formula & system & functional & remark & result \\
\hline
amorphous gallium-zinc oxide (2:1 Ga:Zn) & Zn atom (bonded to 5 O; 3.06 Å from the defect) at an O vacancy (charge 0; the missing O was bonded to 2 Ga and 1 Zn; nearest metals Ga at 1.4 Å, Ga at 1.5 Å, Zn at 2.1 Å, Zn at 3.1 Å and Ga at 3.1 Å) & LAK on r2SCAN geometries & such values missed their lab check; a learned potential made the glass & ⁶⁷Zn NQCC (C_Q) -8.4 MHz \\
amorphous gallium-zinc oxide (1:1 Ga:Zn) & Zn atom (bonded to 4 O; 2.50 Å from the defect) at interstitial H (charge -1; as a hydroxyl; nearest metals Zn at 2.4 Å, Zn at 2.5 Å, Ga at 2.6 Å, Ga at 2.8 Å and Zn at 3.0 Å) & r2SCAN & such values missed their lab check; a learned potential made the glass; metals trap two of the electrons; includes a lasting rearrangement of the glass & ⁶⁷Zn NQCC (C_Q) 33.9 MHz; asymmetry η$_Q$ of the quadrupole coupling tensor 0.55 \\